{"formula": "CuFeSe2", "sg": "P-42m", "xc": "DFT-r2SCAN", "E_form [eV per atom]": -0.37}
{"formula": "clinopyroxene CaMnSi2O6", "measured": "formation enthalpy = -2947.2 kJ/mol (clinopyroxene, 298 K)", "xc": "r2SCAN+U", "E_form [eV per atom]": -3.04}
{"formula": "hexagonal LiZnSb", "sg": "P63mc", "xc": "DFT-HSE06", "E_form [eV per atom]": -0.46}
{"formula": "NaCuTe2", "sg": "P4/nmm", "xc": "r2SCAN+rVV10", "E_form [eV per atom]": -0.44}
{"formula": "Si2BP", "sg": "I-42d", "xc": "HSEsol", "E_form [eV per atom]": -0.21}
{"formula": "Mg2Rh3Ga", "sg": "Cmmm", "xc": "DFT-r2SCAN", "E_form [eV per atom]": -0.65}
{"formula": "Be16PbGe8Si7P32", "sg": "I-4", "xc": "r2SCANh", "E_form [eV per atom]": -0.38}
{"formula": "Ti2ReRu", "sg": "Fm-3m", "xc": "DFT-r2SCAN", "E_form [eV per atom]": -0.62}
{"formula": "Hf4Ir2In5", "sg": "Pbam", "xc": "DFT-r2SCAN", "E_form [eV per atom]": -0.54}
{"formula": "Ti7RuSi8O28", "sg": "P1", "xc": "r2SCAN+U", "E_form [eV per atom]": -3.00}
{"formula": "CsCl-type ScCu", "xc": "DFT-r2SCAN", "E_form [eV per atom]": -0.27}
{"formula": "TbCoGa4Ge", "sg": "P4/mmm", "xc": "DFT-r2SCAN", "E_form [eV per atom]": -0.41}
{"formula": "Sr3Ag4Al4", "sg": "Immm", "xc": "DFT-r2SCAN", "E_form [eV per atom]": -0.25}
{"formula": "Zr2Ge", "sg": "I4/mcm", "xc": "DFT-r2SCAN", "E_form [eV per atom]": -0.81}
{"formula": "Y2InN", "sg": "P63/mmc", "xc": "DFT-r2SCAN", "E_form [eV per atom]": -1.20}
{"formula": "BaSeF6", "sg": "P1", "xc": "DFT-r2SCAN", "E_form [eV per atom]": -2.71}